Calculated properties

At the ωB97M-V//ωB97X-D3(BJ) level, the gas-phase dissociative electron attachment e⁻ + S3 → S2⁻ + S (parent molecule: trisulfur) (remark: not checked against measurements) shows a thermochemical threshold at 0 K of 0.85 eV.
At the r2SCAN + T-matrix and Boltzmann transport level, H$_\text{N}$ in wurtzite gallium(III) nitride (P6$_3$mc) (charge state 0, off-center H resembling a vacancy-interstitial pair, directional average) (remark: this method missed its lab check) shows a defect density required to reduce the lattice thermal conductivity by 10% at 300 K of 3e+18 per cm³ and a defect density required to reduce the lattice thermal conductivity by 50% at 300 K of 4.1e+19 per cm³.
According to PBE0-D3(BJ), the gas-phase reaction W(NtBu)2(OiPr)2 → W(NtBu)2(OiPr) + OiPr has a r(W-O), leaving ligand, reactant geometry of 1.886 angstrom, a sum of Wiberg-Mayer bond orders to the leaving ligand of 0.84, a relaxed force constant of the dissociating bond of 399 N/m, a Σq_Bader over the atoms of the leaving ligand, reactant state of -0.57 e and a vertical bond dissociation energy, electronic energy only of 457 kJ mol⁻¹.
According to DFT (PBEsol), the band of the skeletal bend at OH bonded to three In (mixed with the skeletal bend at In bonded to six O; one mode per cell) at the reacting site after the step O-H* + HfCl4 → O-HfCl3* + HCl on hydroxylated (111) facet of bixbyite-structured In$_2$O$_3$ with 3.4 bridged OH groups/nm² (computational cell 1.8 nm² in area) (remark: such values missed their lab check in r2SCAN+rVV10; the product may have lower forms; less sure, as it couples to atoms that were held) has an ω$_{harm}$ of 395 cm^-1.
According to PBEsol + Landauer transport, the Σ29 (520)[001] symmetric tilt grain boundary in fluorite NiSi2 (remark: the same calculation in r2SCAN missed its lab check on pure metals' clean boundaries; a lower structure may exist) has a specific resistance (resistance × area) of 3.49 fΩ m², a mean electron reflectance of 66.4 % and a Landauer–Büttiker conductance per unit area of 0.1902 ×10¹⁵ S/m².
At the ωB97M-V/SMD//B3LYP-D4 level, the aqueous cleavage of the Zn-O bond of Zn(OH)(H2O)2-OGa(OH)2(H2O) (a cluster model of an oxide of In, Ga, Zn or Sn, such as IGZO or ITO) by water (hydrolytic cleavage in neat water with 3 additional explicit waters) (remark: this method missed its lab check; includes the metal's uptake of water; the metal may hold too few waters; forms with a further bridge, which can be much lower, were left out) shows an electronic energy of the reactant complex relative to the isolated reactants of -65.4 kJ mol⁻¹, a relative electronic energy of the Zn–O cleavage transition state (separated reactants as zero) of -41.6 kJ mol⁻¹ and an E$_{el}$(product complex) − E$_{el}$(separated reactants) of -49.6 kJ mol⁻¹.
According to r2SCAN on HSE06 geometries, the Sn$_\text{Ga}$–V$_\text{Ga}$ center in monoclinic IGZO (P2/m) (Ga and Zn ordered in rows, charge -1, spin 1/2, about C1 symmetry, nucleus: In with 6 O at 2.09 to 2.25 Å, 4.81 Å from the atom with the most spin) (remark: this charge is never the stable one; the isotropic part lacks core polarization) has an isotropic part of the ¹¹⁵In hyperfine interaction of -28.0 MHz and a ¹¹⁵In anisotropic HF coupling A$_{aniso}$ (A∥ = A$_{iso}$ + 2A_aniso) of 0.65 MHz.
According to binary-encounter-Bethe (BEB) theory on Hartree-Fock orbitals with an ωB97M-V threshold, gaseous RuH(PF3)3 (name: hydridotris(trifluorophosphine)ruthenium) (remark: not checked against measurements; Hartree-Fock's electronic state may differ from DFT's) has a total electron-impact ionization cross section at 70 eV of 18.2 Å², a total electron-impact ionization cross section at 100 eV of 19.4 Å², a total electron-impact ionization cross section at 200 eV of 17.6 Å², a total electron-impact ionization cross section at 500 eV of 11.5 Å² and a total electron-impact ionization cross section at 1000 eV of 7.33 Å².
According to HSE06 on r2SCAN geometries, an H atom (neighbours Zn at 1.74 Å (which has 4 O), Zn at 1.76 Å (4 O); nearest O at 2.28 and 2.42 Å) with the most spin in its sphere at interstitial H (charge 0; as H on metal; nearest metals Zn at 1.7 Å, Zn at 1.8 Å, Ga at 2.9 Å, Ga at 3.0 Å and In at 3.1 Å) in amorphous multicomponent oxide with In, Ga and Zn cations in a mole ratio of 1:4:1 (remark: a learned potential made the glass; the structure isn't a minimum in HSE06; this form is never the stable one in HSE06) has a ¹H isotropic hyperfine coupling constant of 864 MHz, a principal hyperfine parameter A$_{ii}$ of ¹H (smallest in magnitude) of 861 MHz, a principal value of A(¹H) with the second-largest magnitude of 864 MHz and a ¹H hyperfine coupling tensor principal component (largest in magnitude) of 866 MHz.
At the transition-state theory on optB88-vdW//r2SCAN+rVV10 level, the reaction O-[C5H13O2Si]* + MoCl5 → O-MoCl4* + [C5H13O2Si]Cl at a full inhibitor layer of trimethoxy(propyl)silane (bound by Si(nPr)(OMe)3 + H* → SiC5H13O2* + CH4O; 2.8 per nm²) on OH-terminated amorphous SiO$_2$ (4.1 OH nm⁻²) (at a gas pressure of 10 Pa, in a 1.45 nm² simulation cell) (remark: not checked against measurements; an unconfirmed saddle; one patch of a glass that a learned potential made; the separated products may be too high; the slab has a lower form; with estimated vibrations) shows a lg(r$_{net}$ / s⁻¹) per site, competing pathways excluded, T = 250 °C of -17.2, a lg(r$_{net}$ / s⁻¹) per site, competing pathways excluded, T = 400 °C of -13.5 and a lg(r$_{net}$ / s⁻¹) per site, competing pathways excluded, T = 550 °C of -11.1.
At the r2SCAN meta-GGA level, an O atom (bonded to 2 In and 2 Zn; 2.30 Å from the defect) at interstitial H (charge +1; as a hydroxyl; nearest metals Zn at 2.3 Å, Zn at 2.6 Å, Zn at 2.7 Å, In at 2.8 Å and In at 2.8 Å) in amorphous In-Ga-Zn oxide (In:Ga:Zn = 4:2:3) (remark: such values missed their lab check; a learned potential made the glass) shows a ¹⁷O quadrupolar coupling constant C_Q of 3.07 MHz and an EFG tensor asymmetry of 0.80.
At the r2SCAN+rVV10 level, a Hf atom (bonded to 3 N and 5 C, and to 2 O of the surface) of intact adsorbed HfCp(NMe2)3 on bare monoclinic HfO2(-111) (coverage 0.76 per nm²) shows a height h above the top non-H atom of the adsorbate-free slab of 1.8 angstrom.